Computed values

gaseous CClBr2I, name: dibromochloroiodomethane by r²SCAN-D4//ωB97X-D3(BJ) (remark: not checked against measurements) -> vertical electron affinity 1.20 eV, adiabatic electron affinity 2.13 eV, vertical detachment energy (VDE) of the anion 2.79 eV
gaseous HfH, name: hafnium monohydride by PBE0-D3(BJ)//ωB97X-D3(BJ) (remark: not checked against measurements) -> vertical electron affinity 0.47 eV, adiabatic electron affinity 0.45 eV, vertical detachment energy (VDE) of the anion 0.58 eV
gaseous InHI, name: hydridoiodoindium by PBE0-D3(BJ)//ωB97X-D3(BJ) (remark: not checked against measurements; probably a little low, as the bonds to iodine come out too short) -> vertical electron affinity 1.65 eV, vertical detachment energy (VDE) of the anion 2.46 eV
gaseous Mo(NtBu)(NMe2), name: (tert-butylimido)(dimethylamido)molybdenum by PBE0-D3(BJ)//ωB97X-D3(BJ) (remark: not checked against measurements) -> vertical electron affinity 0.48 eV, adiabatic electron affinity 0.57 eV, vertical detachment energy (VDE) of the anion 0.56 eV
gaseous WCl5(SH), name: pentachloro(sulfanyl)tungsten by B2GP-PLYP-D3(BJ)//ωB97X-D3(BJ) (remark: not checked against measurements; an electronic state is unsure) -> vertical electron affinity 3.47 eV
gaseous Ru(CO)(PH3), name: carbonyl(phosphine)ruthenium by B2GP-PLYP-D3(BJ)//ωB97X-D3(BJ) (remark: not checked against measurements; a ground state's spin is unsure; spin-contaminated) -> vertical electron affinity 0.69 eV
gaseous IrOCl4, name: tetrachlorooxoiridium by ωB97M-V//ωB97X-D3(BJ) (remark: not checked against measurements; spin-contaminated) -> vertical electron affinity 4.28 eV
gaseous NbI, name: niobium monoiodide by B2GP-PLYP-D3(BJ)//ωB97X-D3(BJ) (remark: not checked against measurements; probably a little low, as the bonds to iodine come out too short) -> vertical electron affinity 1.03 eV
gaseous CoF(NH2), name: amidofluorocobalt by B2GP-PLYP-D3(BJ)//ωB97X-D3(BJ) (remark: not checked against measurements; spin-contaminated) -> vertical electron affinity 1.08 eV, adiabatic electron affinity 1.19 eV, vertical detachment energy (VDE) of the anion 1.32 eV
gaseous Ta(OMe)2, name: dimethoxotantalum by B2GP-PLYP-D3(BJ)//ωB97X-D3(BJ) (remark: not checked against measurements; a ground state's spin is unsure; spin-contaminated) -> vertical electron affinity 0.11 eV, adiabatic electron affinity 0.22 eV, vertical detachment energy (VDE) of the anion 0.38 eV
gaseous NiOI, name: iodooxonickel by PBE0-D3(BJ)//ωB97X-D3(BJ) (remark: not checked against measurements; probably a little low, as the bonds to iodine come out too short) -> vertical electron affinity 3.26 eV, vertical detachment energy (VDE) of the anion 3.32 eV
gaseous LuCl, name: lutetium monochloride by CCSD(T)//ωB97X-D3(BJ) (remark: not checked against measurements; includes a large, rough spin-orbit shift) -> vertical electron affinity 0.35 eV
gaseous Mo(CO)2(N2), name: dicarbonyl(dinitrogen)molybdenum by CCSD(T)//ωB97X-D3(BJ) (remark: not checked against measurements) -> vertical electron affinity 1.19 eV, adiabatic electron affinity 1.28 eV, vertical detachment energy (VDE) of the anion 1.26 eV
gaseous SnFI, name: fluoroiodotin by B2GP-PLYP-D3(BJ)//ωB97X-D3(BJ) (remark: not checked against measurements; probably a little low, as the bonds to iodine come out too short) -> vertical electron affinity 1.26 eV, vertical detachment energy (VDE) of the anion 1.56 eV
gaseous PbI2, name: lead diiodide by ωB97M-V//ωB97X-D3(BJ) (remark: not checked against measurements; probably a little low, as the bonds to iodine come out too short) -> vertical electron affinity 1.74 eV, vertical detachment energy (VDE) of the anion 2.05 eV
gaseous W(CO)5(PH3), name: pentacarbonyl(phosphine)tungsten by ωB97M-V//ωB97X-D3(BJ) (remark: not checked against measurements) -> vertical electron affinity 0.10 eV
gaseous Ni(PH3), name: (phosphine)nickel by ωB97M-V//ωB97X-D3(BJ) (remark: not checked against measurements; the double hybrid and the other functionals disagree) -> vertical electron affinity 0.02 eV, adiabatic electron affinity 0.39 eV
gaseous GeCl2(NEtMe), name: dichloro(ethylmethylamido)germanium by ωB97M-V//ωB97X-D3(BJ) (remark: not checked against measurements) -> vertical electron affinity 2.15 eV, adiabatic electron affinity 3.08 eV, vertical detachment energy (VDE) of the anion 3.84 eV
gaseous SnMeI, name: iodo(methyl)tin by r²SCAN-D4//ωB97X-D3(BJ) (remark: not checked against measurements; probably a little low, as the bonds to iodine come out too short) -> vertical electron affinity 1.25 eV, vertical detachment energy (VDE) of the anion 1.47 eV
gaseous TiMeF2, name: difluoro(methyl)titanium by CCSD(T)//ωB97X-D3(BJ) (remark: not checked against measurements; spin-contaminated) -> vertical electron affinity 0.67 eV
gaseous MoO2ClI, name: chloroiododioxomolybdenum by r²SCAN-D4//ωB97X-D3(BJ) (remark: not checked against measurements; probably a little low, as the bonds to iodine come out too short) -> vertical electron affinity 1.89 eV, vertical detachment energy (VDE) of the anion 2.81 eV
gaseous AuI2, name: gold diiodide by ωB97M-V//ωB97X-D3(BJ) (remark: not checked against measurements; includes a large, rough spin-orbit shift; probably a little low, as the bonds to iodine come out too short) -> vertical electron affinity 4.14 eV, vertical detachment energy (VDE) of the anion 4.29 eV
gaseous ScI, name: scandium monoiodide by B2GP-PLYP-D3(BJ)//ωB97X-D3(BJ) (remark: not checked against measurements; a ground state's spin is unsure; probably a little low, as the bonds to iodine come out too short) -> vertical electron affinity 1.17 eV
gaseous CrO2, name: chromium dioxide by r²SCAN-D4//ωB97X-D3(BJ) (remark: not checked against measurements) -> vertical electron affinity 2.36 eV, adiabatic electron affinity 2.51 eV, vertical detachment energy (VDE) of the anion 2.60 eV